DFT results

Calculations on HfV2S4Se2 [P-3m1] with HISS yield a calculated bandgap of 0.00 eV.
With DFT-r2SCAN, we obtain for AgRu5W2 [Amm2] an electronic DOS in a window of about ±0.2 eV centered on the Fermi energy of 0.739 states/eV per atom.
Calculations on BiRhZr [F-43m] ((001)-plane biaxial strain: +1%) with DFT-PBEsol (remark: doubtful) yield a mean high-frequency relative permittivity of 19.12 and a directionally averaged long-wavelength refractive index of 4.372.
With SOGGA, we obtain for AgZn2BaSi [I4mm] a formation energy from the elements of -0.26 eV per atom.
Calculations on AgNbTaCl12 [P1] with rVV10 (remark: doubtful: the average over energy may be far from the value at the Fermi level itself, and can even change the other way) yield an electronic DOS in a window of about ±0.4 eV centered on the Fermi energy of 0.246 states/eV per atom.
Calculations on Sc2AsTe [P63/mmc] ((0001)-plane biaxial strain: -1%) with PET-OMat-S (machine-learned potential) yield an elastic strain energy of 1.666 meV/atom and an average in-plane stress (σxx + σyy)/2 (tensile > 0) of -1.134 GPa.
Calculations on TlBr2I [C2/m] with DFT-r2SCAN yield a CBM effective mass of 0.48 m₀.
With DFT-HSE06, we obtain for Ga3In3Sc2N8 [P3m1] a calculated direct band gap of 1.619 eV.
With DFT-PBEsol, we obtain for GaZn2Sc3 [P-3m1] a C33 of 190.4 GPa, a C44 of 42.12 GPa, a Poisson's ratio (Voigt–Reuss–Hill average) of 0.260, a longitudinal wave speed cL in a polycrystal of 5.410 km/s, a vt (polycrystal) of 3.083 km/s and a ΘD (elastic) of 389.1 K.
Calculations on SnCs2Cl2I2 [I4/mmm] ((100) plane strained biaxially by +1.6%, remaining dimensions unchanged) with DFT-HSE06 yield an avg. NN distance rNN of 3.216 Å, a shortest center-to-vertex distance in the Sn coordination polyhedron of 2.819 Å and a longest center-to-vertex distance in the Sn coordination polyhedron of 2.864 Å.
Calculations on MnHgSe2 [R3m] with TASK (remark: not the ground state) yield a calculated bandgap of 0.44 eV.
With SevenNet-l3i5 (machine-learned potential), we obtain for Ni3O8 [R-3] (remark: not the ground state) a V/N of 10.5 Å³ per atom.